Calculations on Mg2Br3I [P3m1] (-1.5% uniaxial strain along [11-20]) with HSE06@PBE yield a theoretical direct band gap of 3.890 eV.